DFT results

AgIrS2 (R3m)
functional: hybrid DFT (HSE06)
remark: without LO-TO splitting
maximum zone-center phonon frequency (no LO-TO splitting): 401 cm^-1

wolframite-type magnesium tungsten oxide
functional: r2SCAN+U
remark: without LO-TO splitting
maximum zone-center phonon frequency (no LO-TO splitting): 920 cm^-1
experiment: highest zone-centre phonon = 916.8 cm⁻¹ (wolframite, 298 K, highest Raman-active mode, Ag; infrared modes not listed, Raman spectroscopy)

triclinic HgTi₂O₅ (P1̄, No. 2)
functional: r2SCANh
remark: without LO-TO splitting
maximum zone-center phonon frequency (no LO-TO splitting): 876 cm^-1

InAlS3 (P61)
functional: DFT (r2SCAN)
remark: without LO-TO splitting
maximum zone-center phonon frequency (no LO-TO splitting): 478 cm^-1